Compound; Space group; Case; Theory; Remark; Result
oxygen interstitial defect in a-Ga-Zn-O, Ga/Zn = 1/5; -; at a site where it rests at charge 0 as a peroxide ion, with O bonded to Ga at 1.93 Å, Zn at 2.03 Å, Zn at 2.18 Å, and O bonded to Zn at 2.07 Å, Ga at 2.25 Å; HSE06; "a learned potential made the glass; not checked against measurements, and a related check on crystals missed; one site in one model"; (-2/0) thermodynamic transition level above the valence band edge 1.29 eV
As substituting for N in free-standing single-layer h-BN; -; -; r2SCAN+rVV10; such values missed their lab check; "(-1/0) thermodynamic transition level above the valence band edge 5.21 eV; absolute (0/-1) transition level (vacuum level = 0) -0.83 eV"
InGaZnO4; P2/m; N on O's site next to a vacancy of O, with its cations ordered, on the O site with 2 Ga + 2 Zn neighbours at a mean 1.99 Å and the O site with 2 Ga + 2 Zn neighbours at a mean 1.99 Å, net spin 1 μB at charge +2 and 0 μB at charge +1, in a metastable form at charge +2; DD-r2SCAN; the pair isn't bound at some charges; "(+1/+2) thermodynamic transition level above the valence band edge 1.24 eV; (+1/+2) thermodynamic transition level below the conduction band edge 2.84 eV"
vanadium on Hf's site in free-standing monolayer 1T-HfS2; -; -; r2SCAN+rVV10; "one charge is never the lowest in HSE06 (negative U); such values missed their lab check"; "(0/+1) thermodynamic transition level above the valence band edge 0.02 eV; (0/+1) thermodynamic transition level below the conduction band edge 1.61 eV; absolute (+1/0) transition level (vacuum level = 0) -6.69 eV"
2H-molybdenum diselenide; -; antimony-on-selenium substitution; r2SCAN+rVV10 with HSE06 band edges + a hydrogenic model with r2SCAN's band mass; this method missed its lab check; "(-1/0) thermodynamic transition level above the valence band edge 0.08 eV; (-1/0) thermodynamic transition level below the conduction band edge 1.31 eV"
4H-silicon carbide; -; beryllium-on-carbon substitution, Wyckoff 2a site, 4-fold coordinated by Si, mean neighbour distance 1.89 Å; DD-RSH-CAM; a charge may not be stable; "(+3/+4) thermodynamic transition level above the valence band edge 0.89 eV; (+3/+4) thermodynamic transition level below the conduction band edge 2.45 eV; (+2/+3) thermodynamic transition level above the valence band edge 1.01 eV; (+2/+3) thermodynamic transition level below the conduction band edge 2.33 eV; (+1/+2) thermodynamic transition level above the valence band edge 1.25 eV; (+1/+2) thermodynamic transition level below the conduction band edge 2.09 eV"
β-silicon nitride; -; oxygen-on-nitrogen substitution paired with an oxygen-on-nitrogen substitution, ground-state configuration in each charge state; HSE06; "the pair may not be bound; its two charges lie on unlike sites or axes; not checked against measurements"; "(0/+2) thermodynamic transition level above the valence band edge 3.09 eV; linear pressure coefficient of ε(+2/0) − E_VBM 29 meV/GPa; pressure coefficient of the depth of the (+2/0) charge transition level below the conduction band edge -15 meV/GPa"
HZO (HfZrO4); Pc; nitrogen interstitial, chemically ordered alloy, most stable configuration at every charge state; DD-r2SCAN; not checked against measurements; "(-1/0) thermodynamic transition level above the valence band edge 3.03 eV; linear pressure coefficient of ε(0/-1) − E_VBM -13 meV/GPa; pressure coefficient of the depth of the (0/-1) charge transition level below the conduction band edge 26 meV/GPa"
AlSb; F-43m; As on Al's site; HSE06; spin-orbit coupling matters here, and is left out; "(0/+1) thermodynamic transition level above the valence band edge 0.65 eV; (0/+1) thermodynamic transition level below the conduction band edge 1.11 eV"
c-silicon; -; substitutional carbon impurity paired with the hydrogen interstitial, total magnetic moment 0 μB for q = +1 and 1 μB for q = 0; DD-r2SCAN; -; "(0/+1) thermodynamic transition level above the valence band edge 0.14 eV; (0/+1) thermodynamic transition level below the conduction band edge 1.00 eV"
α-quartz SiO2; P3221; Mg on Si's site next to interstitial H, net spin 1 μB at charge +2 and 0 μB at charge +1; HSE06; "it has rearranged away from the named sites; the same atoms are lower as another defect"; "(+1/+2) thermodynamic transition level above the valence band edge 0.43 eV; (+1/+2) thermodynamic transition level below the conduction band edge 7.39 eV"
C_S in free-standing monolayer 2H-MoS2 under 2% biaxial tensile strain; -; -; r2SCAN+rVV10 + spin-orbit coupling; such values missed their lab check; "(-1/0) thermodynamic transition level above the valence band edge 1.17 eV; (-1/0) thermodynamic transition level below the conduction band edge 0.12 eV; absolute (0/-1) transition level (vacuum level = 0) -4.85 eV"
monoclinic hafnium dioxide; -; yttrium-on-hafnium substitution, total magnetic moment 2 μB for q = +1 and 1 μB for q = 0; HSE06; "the same atoms are lower as another defect; the host itself traps this carrier about as well"; "(0/+1) thermodynamic transition level above the valence band edge 0.28 eV; (0/+1) thermodynamic transition level below the conduction band edge 5.44 eV"
monoclinic ZrO2; P21/c; Se on O's site, on the 4e site with 3 Zr + 1 O neighbours at a mean 2.21 Å; r2SCAN with HSE06 band edges; "a charge may not be stable; the host's gap may be too narrow; the carriers probably lie mostly on the host's atoms"; "(-2/0) thermodynamic transition level above the valence band edge 5.17 eV; (-2/0) thermodynamic transition level below the conduction band edge 0.04 eV"
tantalum(V) nitride (Ta3N5); Cmcm; copper-on-tantalum substitution, Wyckoff position 8f, coordinated by 6 N at 2.09 Å on average; r2SCAN with HSE06 band edges; "less sure for a partly filled d or f shell; a charge may not be stable; this method missed its lab check"; "(-4/-3) thermodynamic transition level above the valence band edge 2.04 eV; (-4/-3) thermodynamic transition level below the conduction band edge 0.23 eV"
Al7InN8; Cm; carbon interstitial, chemically ordered alloy; r2SCAN with HSE06 band edges; "a lower state may be missing; the host's gap may be too narrow"; "(-2/-1) thermodynamic transition level above the valence band edge 4.10 eV; (-2/-1) thermodynamic transition level below the conduction band edge 0.43 eV"
C on S's site in free-standing monolayer GaS; -; -; rev-vdW-DF2; such values missed their lab check; "(+1/+2) thermodynamic transition level above the valence band edge -0.62 eV; (+1/+2) thermodynamic transition level below the conduction band edge 3.05 eV; absolute (+2/+1) transition level (vacuum level = 0) -7.07 eV; (0/+1) thermodynamic transition level above the valence band edge -0.15 eV; (0/+1) thermodynamic transition level below the conduction band edge 2.58 eV; absolute (+1/0) transition level (vacuum level = 0) -6.60 eV"
vacancy of S in free-standing monolayer WS2 (2H) under 2% biaxial compression; -; -; r2SCAN+rVV10 + spin-orbit coupling; such values missed their lab check; "(-1/0) thermodynamic transition level above the valence band edge 1.64 eV; (-1/0) thermodynamic transition level below the conduction band edge 0.12 eV; absolute (0/-1) transition level (vacuum level = 0) -4.01 eV"
interstitial Mo in amorphous SiBCN containing 8% H; -; ensemble mean over amorphous models, lowest-energy site in each; DD-PBE0 on r2SCAN geometries; "not checked against measurements; the glass is a bond-switching model; the guest binds to a flaw of the glass in some cells; this method may prefer other sites"; (0/+1) thermodynamic transition level above the valence band edge 1.75 eV
beta-gallia; -; antimony-on-gallium substitution, Wyckoff letter i, multiplicity 4, bonded to 6 O, mean bond length 2.00 Å; DD-RSH-CAM; the host's gap may be too wide; "(0/+2) thermodynamic transition level above the valence band edge 4.79 eV; (0/+2) thermodynamic transition level below the conduction band edge 0.95 eV"
Ti-doped 2H-WSe2 monolayer (free-standing) with Ti replacing W and a neighbouring adsorbed H atom; -; -; r2SCAN+rVV10 + spin-orbit coupling; "the same atoms are lower as another defect; such values missed their lab check"; "(-1/0) thermodynamic transition level above the valence band edge 0.44 eV; (-1/0) thermodynamic transition level below the conduction band edge 0.97 eV; absolute (0/-1) transition level (vacuum level = 0) -4.65 eV"
monoclinic arsenic(III) selenide; -; hafnium-on-arsenic substitution, site 4e (3 × Se, mean bond length 2.42 Å); G₀W₀@r2SCAN + r2SCAN+rVV10 relaxation energies; "spin-orbit coupling matters here, and is left out; less sure for a partly filled d or f shell; not converged with the cell's size; not checked against measurements"; (0/+1) thermodynamic transition level above the valence band edge 1.46 eV
one Cu interstitial in organosilicate glass (SiCOH) with one CH3 per Si; -; ensemble mean over amorphous models, lowest-energy site in each; r2SCAN+rVV10 on r2SCAN geometries; "not checked against measurements; the glass is a bond-switching model"; (-1/+1) thermodynamic transition level above the valence band edge 3.77 eV
wurtzite GaN; P63mc; Pt on Ga's site; HSE06; "spin-orbit coupling matters here, and is left out; less sure for a partly filled d or f shell; a charge may not be stable; the host's gap may be too narrow"; "(-2/-1) thermodynamic transition level above the valence band edge 3.04 eV; (-2/-1) thermodynamic transition level below the conduction band edge 0.17 eV"